Computed values

We ran r2SCAN0 on a substitutional arsenic impurity at the selenium site (AsSe) (3-fold site) in monoclinic BaSiSe3 [C2/m] (As doping level: 4.17%) and found that its computed occupied-unoccupied gap is 2.544 eV, its total spin moment per cell is 1 μ_B and its largest local spin magnetic moment μ_spin is 0.366 μ_B.
We ran r2SCAN+rVV10 on a substitutional palladium impurity at the iridium site (PdIr) in monoclinic Ca2IrNiO6 [C2/m] (1 out of 4) and found that its computed occupied-unoccupied gap is 0.000 eV.
We ran DFT (PBEsol) on Li2MnI5 [Cm] and found that its computed occupied-unoccupied gap is 0.114 eV and its computed largest gap near EF is 0.370 eV.
When Cr substituting for Mn in Sr2MnS2F2 [P-4m2] (1 in 4) is calculated with r2SCANh, the computed occupied-unoccupied gap is 1.555 eV, the total spin moment per cell is 1 μ_B and the largest local spin magnetic moment μ_spin is 4.349 μ_B.
When Tl substituting for Sn (next to 4 Si) in Sn3Ge3Si2 [Pmm2] (1 in 12) is calculated with r2SCAN+rVV10, the computed occupied-unoccupied gap is 0.000 eV.
We ran r2SCAN+D3(BJ) on a substitutional hafnium impurity at the tin site (HfSn) in trigonal TiSnSe4 [P-3m1] (1 out of 8) and found that its computed occupied-unoccupied gap is 0.110 eV.
We ran r2SCAN meta-GGA on pyrite-type PdN2 and found that its computed occupied-unoccupied gap is 0.000 eV.
When a substitutional silicon impurity at the phosphorus site (SiP) (site 1 of 3) in triclinic In7P6As [P1] (1 out of 18) is calculated with DFT-LDA, the computed occupied-unoccupied gap is 0.000 eV.
When a substitutional phosphorus impurity at the arsenic site (PAs) in trigonal Sn2As2Te5 [P-3m1] (P doping level: 12.5%) is calculated with rVV10, the computed occupied-unoccupied gap is 0.194 eV.
When a substitutional antimony impurity at the sulfur site (SbS) (next to 3 Zr) in trigonal HfZrSSe3 [P3m1] (1 out of 6) is calculated with HSE06+D3(BJ), the computed occupied-unoccupied gap is 0.000 eV.
We ran HISS on a substitutional bromine impurity at the sulfur site (BrS) (site 1 of 3) in orthorhombic Cu2CdSnS4 [Pmn21] (1 out of 16) and found that its computed occupied-unoccupied gap is 0.810 eV, its total spin moment per cell is 1 μ_B and its largest local spin magnetic moment μ_spin is 0.199 μ_B.
When sulphotsumoite (Bi3Te2S) is calculated with rSCAN, the computed occupied-unoccupied gap is 0.000 eV.
When a neutral P vacancy in MgMnVP2O8F2 [P-1] (30-atom cell) is calculated with HSE06 hybrid DFT, the computed occupied-unoccupied gap is 1.151 eV and the total spin moment per cell is 7 μ_B.
When Ba2HoTaO6 [I4/m] is calculated with HSE06 hybrid DFT, the computed occupied-unoccupied gap is 5.142 eV and the largest local spin magnetic moment μ_spin is 3.927 μ_B.
We ran HSE12s on Cs2V5O13 [I4mm] and found that its computed occupied-unoccupied gap is 2.994 eV and its largest local spin magnetic moment μ_spin is 0.761 μ_B.
When a substitutional phosphorus impurity at the nitrogen site (PN) in cubic Mo3Zn2N [P4132] (1 out of 4) is calculated with r2SCAN+D3(BJ), the computed occupied-unoccupied gap is 0.000 eV.